{"compound": "CoVO4", "space_group": "Cmcm", "method": "r2SCAN+U", "unsigned quadrupole coupling constant (QCC) of V [MHz]": 4.29, "V NQR frequency ν_NQR (highest line) [MHz]": 0.909}
{"compound": "MgPt6Ge", "space_group": "P4/mmm, #123", "method": "r²SCAN", "unsigned quadrupole coupling constant (QCC) of Ge [MHz]": 1.60, "Ge NQR frequency ν_NQR (highest line) [MHz]": 0.266}
{"compound": "InAlMoO6", "space_group": "P4_2nm, #102", "method": "r²SCAN", "unsigned quadrupole coupling constant (QCC) of Al [MHz]": 1.63, "Al NQR frequency ν_NQR (highest line) [MHz]": 0.436, "electric field gradient (EFG) Vzz at molybdenum nuclei [×10²¹ V/m²]": -1.68, "(Vxx − Vyy)/Vzz at the Mo site": 0.06, "unsigned quadrupole coupling constant (QCC) of Mo [MHz]": 0.893, "Mo NQR frequency ν_NQR (highest line) [MHz]": 0.268}
{"compound": "Ba5Ru2O9Cl2", "space_group": "P6_3/mmc, #194", "method": "r²SCAN", "unsigned quadrupole coupling constant (QCC) of Cl [MHz]": 0.786, "Cl NQR frequency ν_NQR (highest line) [MHz]": 0.393}
{"compound": "MoNi14Cu", "space_group": "P4/mmm, #123", "method": "r²SCAN", "unsigned quadrupole coupling constant (QCC) of Cu [MHz]": 1.38, "Cu NQR frequency ν_NQR (highest line) [MHz]": 0.690}
{"compound": "SrPdBi2", "space_group": "Cmcm", "method": "r2SCAN+rVV10", "unsigned quadrupole coupling constant (QCC) of Pd [MHz]": 37.6, "Pd NQR frequency ν_NQR (highest line) [MHz]": 10.2}
{"compound": "Ti4VN4", "space_group": "I4/m, #87", "method": "r²SCAN", "unsigned quadrupole coupling constant (QCC) of V [MHz]": 1.85, "V NQR frequency ν_NQR (highest line) [MHz]": 0.397, "electric field gradient (EFG) Vzz at nitrogen nuclei [×10²¹ V/m²]": -0.73, "(Vxx − Vyy)/Vzz at the N site": 0.86, "unsigned quadrupole coupling constant (QCC) of N [MHz]": 0.362, "N NQR frequency ν_NQR (highest line) [MHz]": 0.349}
{"compound": "Sr2ZnGeN", "space_group": "P2_1/m, #11", "method": "r²SCAN", "unsigned quadrupole coupling constant (QCC) of Ge [MHz]": 74.4, "Ge NQR frequency ν_NQR (highest line) [MHz]": 12.3, "electric field gradient (EFG) Vzz at nitrogen nuclei [×10²¹ V/m²]": 2.06, "(Vxx − Vyy)/Vzz at the N site": 0.17, "unsigned quadrupole coupling constant (QCC) of N [MHz]": 1.02, "N NQR frequency ν_NQR (highest line) [MHz]": 0.808}
{"compound": "ZrTi2PtN", "space_group": "P4/mmm, #123", "method": "r²SCAN", "unsigned quadrupole coupling constant (QCC) of Ti [MHz]": 53.2, "Ti NQR frequency ν_NQR (highest line) [MHz]": 11.4, "electric field gradient (EFG) Vzz at nitrogen nuclei [×10²¹ V/m²]": 0.16, "(Vxx − Vyy)/Vzz at the N site": 0.00, "unsigned quadrupole coupling constant (QCC) of N [MHz]": 0.078, "N NQR frequency ν_NQR (highest line) [MHz]": 0.059}
{"compound": "ZnMn2GeO6", "space_group": "R3, #146", "method": "r2SCAN+U", "unsigned quadrupole coupling constant (QCC) of Ge [MHz]": 8.21, "Ge NQR frequency ν_NQR (highest line) [MHz]": 1.37}
{"compound": "KFe(CO)3(CN)3", "space_group": "R-3, #148", "method": "r2SCAN+rVV10", "unsigned quadrupole coupling constant (QCC) of N [MHz]": 3.67, "N NQR frequency ν_NQR (highest line) [MHz]": 2.78}
{"compound": "Gd2HfS5", "space_group": "Pnma, #62", "method": "r²SCAN", "unsigned quadrupole coupling constant (QCC) of Hf [MHz]": 939, "Hf NQR frequency ν_NQR (highest line) [MHz]": 191}